Calculated properties

At the transition-state theory on optB88-vdW//r2SCAN+rVV10 level, the reaction O-H* + Hf(NMe2)4 → O-Hf(NMe2)3* + HNMe2 (Hf(NMe2)4 = tetrakis(dimethylamido)hafnium) at a full inhibitor layer of trimethoxy(phenyl)silane (bound by SiPh(OMe)3 + H* → SiC8H11O2* + CH4O; 2.5 per nm²) on amorphous HfO2 with 6.7 OH per nm² (1.19 nm² cell, gas at 10 Pa) (remark: not checked against measurements; from a constrained structure, not a true saddle; one patch of a glass that a learned potential made; with estimated vibrations) shows a log10[k(250 °C)/s⁻¹] for the adsorbed precursor state reacting of -33.3.
According to transition-state theory on rev-vdW-DF2//r2SCAN+rVV10, the reaction HfCp(NMe2)3 → Hf(C5H5)(NMe2)2* + NMe2* (HfCp(NMe2)3 = (cyclopentadienyl)tris(dimethylamido)hafnium) at a full inhibitor layer of 1-hexyne (bound by BuCCH → C6H9* + ½ H2; 5.4 per nm²), less one molecule per cell, on W(110) (clean surface) (1.48 nm² supercell, gas pressure 10 Pa) (remark: not checked against measurements; from a constrained structure, not a true saddle; with estimated vibrations) has a log10[k(250 °C)/s⁻¹] for the adsorbed precursor state reacting of -50.5.
At the transition-state theory on optB88-vdW//r2SCAN+rVV10 level, the reaction TiCl4 → TiCl3* + Cl* at a full inhibitor layer of bis(dimethylamino)dimethylsilane (bound by SiMe2(NMe2)2 → SiC6H17N2* + ½ H2; 1.9 per nm²) on Ru(0001) (clean surface) (1.57 nm² supercell, gas pressure 10 Pa) (remark: not checked against measurements; from a constrained structure, not a true saddle; the adsorbed precursor is ionized, so this holds only at about one per cell; the inhibitors move aside, over an unknown barrier; the rate leaves out the wait in a deeper state, so may be far too fast; the top may be a constrained point on the way into the layer; with estimated vibrations) shows a log10[k(250 °C)/s⁻¹] for the adsorbed precursor state reacting of 9.1.
At the transition-state theory on optB88-vdW//r2SCAN+rVV10 level, the reaction [C6H6N]* + Ru(tmm)(CO)3 → [C6H6N]Ru(tmm)(CO)2* + CO (Ru(tmm)(CO)3 = tricarbonyl(trimethylenemethane)ruthenium) at a full inhibitor layer of aniline (bound by aniline + OH* → C6H6N* + H2O; 2.3 per nm²), less one molecule per cell, on hydroxylated monoclinic ZrO2(-111), with 4.5 bridging OH per nm² (1.33 nm² cell, gas at 10 Pa) (remark: not checked against measurements; an unconfirmed saddle; with estimated vibrations) shows a log10[k(250 °C)/s⁻¹] for the adsorbed precursor state reacting of -6.2.
According to transition-state theory on HSE06-D3(BJ)//r2SCAN+rVV10, the reaction Ru(tmm)(CO)3 → Ru(tmm)(CO)2* + CO (Ru(tmm)(CO)3 = tricarbonyl(trimethylenemethane)ruthenium) at a full inhibitor layer of butylphosphonic acid (bound by BuPO3H2 + OH* → PC4H10O3* + H2O; 5.4 per nm²) on amorphous Al2O3 surface with an OH density of 7.2 nm⁻² (1.11 nm² supercell, gas pressure 10 Pa) (remark: not checked against measurements; a structure isn't fully relaxed; a surface atom is drawn up, over an unknown barrier; from a constrained structure, not a true saddle; one patch of a glass that a learned potential made; the reference layer relaxed to a lower form; the slab has a lower form; with estimated vibrations) has a log10[k(250 °C)/s⁻¹] for the adsorbed precursor state reacting of -139.2.
According to transition-state theory on optB88-vdW//r2SCAN+rVV10, the reaction N-H* + AlMe2(OiPr) → N-AlMe(OiPr)* + CH4 (AlMe2(OiPr) = isopropoxodimethylaluminium) on a-Si3N4 with 4.3 NH2/nm² and 4.3 NH/nm² (1.16 nm² supercell, gas pressure 10 Pa) (remark: r2SCAN+rVV10 missed its lab check on sticking probabilities; its edge-sharing tetrahedra may be unusually reactive; one patch of a glass that a learned potential made; the slab has a lower form; with estimated vibrations) has a log10[k(250 °C)/s⁻¹] for the adsorbed precursor state reacting of 0.8.
According to transition-state theory on HSE06-D3(BJ)//r2SCAN+rVV10, the reaction [C2H3O2]* + Ru(acac)3 → acac* + [C2H3O2]Ru(acac)2 (Ru(acac)3 = tris(acetylacetonato)ruthenium) at a full inhibitor layer of acetic acid (bound by AcOH + OH* → C2H3O2* + H2O; 3.4 per nm²) on amorphous SiO2 surface with an OH density of 4.1 nm⁻² (1.45 nm² supercell, gas pressure 10 Pa) (remark: not checked against measurements; crowded by its periodic images; from a constrained structure, not a true saddle; one patch of a glass that a learned potential made; the slab has a lower form; with estimated vibrations) has a log10[k(250 °C)/s⁻¹] for the adsorbed precursor state reacting of -14.7.
According to transition-state theory on rev-vdW-DF2//r2SCAN+rVV10, the reaction HfCp(NMe2)3 → Hf(C5H5)(NMe2)2* + NMe2* (HfCp(NMe2)3 = (cyclopentadienyl)tris(dimethylamido)hafnium) at a full inhibitor layer of diethyl sulfide (bound by Et2S → C4H9S* + ½ H2; 2.7 per nm²), less one molecule per cell, on bare Cu(111) (1.48 nm² cell, gas at 10 Pa) (remark: not checked against measurements; an unconfirmed saddle; the inhibitors move aside, over an unknown barrier; with estimated vibrations) has a log10[k(250 °C)/s⁻¹] for the adsorbed precursor state reacting of -4.8.
According to transition-state theory on optB88-vdW//r2SCAN+rVV10, the reaction O-H* + HfCl4 → O-HfCl3* + HCl at a full inhibitor layer of 3-hexyne (bound by hexyne + H* → C6H11*; 2.7 per nm²) on amorphous MoO3 with 4.1 OH per nm² (a model of molybdenum's native oxide) (1.46 nm² cell, gas at 10 Pa) (remark: not checked against measurements; from a constrained structure, not a true saddle; one patch of a glass that a learned potential made; the products lie above the transition state; with estimated vibrations) has a log10[k(250 °C)/s⁻¹] for the adsorbed precursor state reacting of 5.6.
At the transition-state theory on rev-vdW-DF2//r2SCAN+rVV10 level, the reaction [C2H3O2]* + HfCl4 → Cl* + [C2H3O2]HfCl3 at a full inhibitor layer of acetic acid (bound by AcOH + OH* → C2H3O2* + H2O; 3.4 per nm²) on a-WO3 surface (4.1 OH nm⁻²) representing the native oxide of tungsten (1.46 nm² supercell, gas pressure 10 Pa) (remark: not checked against measurements; an unconfirmed saddle; one patch of a glass that a learned potential made; with estimated vibrations) shows a log10[k(250 °C)/s⁻¹] for the adsorbed precursor state reacting of -7.4.
According to transition-state theory on rev-vdW-DF2//r2SCAN+rVV10, the reaction B2H6 → B2H5* + H* (opening one of the surface's Si-Si bonds) on dimerized Si(100)-(2×1) surface saturated with one Cl atom per dimer atom (1.18 nm² supercell, gas pressure 10 Pa) (remark: this method missed its lab check on sticking probabilities; with estimated vibrations) has a log10[k(250 °C)/s⁻¹] for the adsorbed precursor state reacting of -11.2.
At the transition-state theory on optB88-vdW//r2SCAN+rVV10 level, the reaction Mo(NtBu)2(NMe2)2 → Mo(NtBu)(NMe2)2* + NtBu* (Mo(NtBu)2(NMe2)2 = bis(tert-butylimido)bis(dimethylamido)molybdenum) at a full inhibitor layer of pyridine (bound by pyridine → C5H4N* + ½ H2; 4.6 per nm²) on Mo(110) (clean surface) (1.54 nm² supercell, gas pressure 10 Pa) (remark: not checked against measurements; from a constrained structure, not a true saddle; the inhibitors move aside, over an unknown barrier; with estimated vibrations) shows a log10[k(250 °C)/s⁻¹] for the adsorbed precursor state reacting of -75.0.
At the transition-state theory on rev-vdW-DF2//r2SCAN+rVV10 level, the reaction RuCp2 → C10H9Ru* + H* (by C-H scission; RuCp2 = bis(cyclopentadienyl)ruthenium) on Cu2O(100) with 5.6 bridging OH per nm² (a model of copper's native oxide) (1.43 nm² cell, gas at 10 Pa) (remark: this method missed its lab check on sticking probabilities; a higher saddle may lie on the way) shows a log10[k(250 °C)/s⁻¹] for the adsorbed precursor state reacting of -0.8.
According to transition-state theory on HSE06-D3(BJ)//r2SCAN+rVV10, the reaction Ru(tmm)(CO)3 → Ru(tmm)(CO)2* + CO (Ru(tmm)(CO)3 = tricarbonyl(trimethylenemethane)ruthenium) at a full inhibitor layer of trimethoxy(propyl)silane (bound by Si(nPr)(OMe)3 + H* → SiC5H13O2* + CH4O; 2.0 per nm²), less one molecule per cell, on amorphous TiO2 with 4.1 OH per nm² (1.46 nm² cell, gas at 10 Pa) (remark: not checked against measurements; an unconfirmed saddle; one patch of a glass that a learned potential made; with estimated vibrations) has a log10[k(250 °C)/s⁻¹] for the adsorbed precursor state reacting of -7.1.